Simulation summary

| Formula | System | Theory | Remark | ⁷¹Ga C_Q [MHz] | Quadrupolar asymmetry |
|---|---|---|---|---|---|
| a-Ga-Zn-O (cation ratio Ga:Zn = 5:1) | Ga atom (bonded to 5 O; 2.95 Å from the defect) at an O vacancy with one H 2.9 Å away (charge -1; as H on metal; the missing O was bonded to 3 Ga; the metals nearest to the vacant site are Ga at 1.5 Å, Ga at 1.6 Å, Ga at 2.1 Å, Ga at 3.1 Å and Ga at 3.5 Å) | DFT (r2SCAN) | such values missed their lab check; a learned potential made the glass; metals trap two of the electrons; the sign means little, as η is near 1 | -7.3 | 0.94 |
| Ga2O3 in the amorphous phase | Ga atom (bonded to 6 O; to 5 O without the defect; 2.70 Å from the defect) at interstitial H (charge -1; as a hydroxyl; nearest metals Ga at 2.4 Å, Ga at 2.5 Å, Ga at 2.7 Å, Ga at 3.3 Å and Ga at 3.3 Å) | DFT (r2SCAN) | such values missed their lab check; a learned potential made the glass; metals trap two of the electrons; includes a lasting rearrangement of the glass | -6.0 | 0.59 |
| a-Ga-Zn-O (cation ratio Ga:Zn = 2:1) | Ga atom (bonded to 4 O at 1.81 to 1.88 Å), undefected host, quenched structure no. 7 | DFT (r2SCAN) | such values missed their lab check; a learned potential made the glass | 8.0 | 0.88 |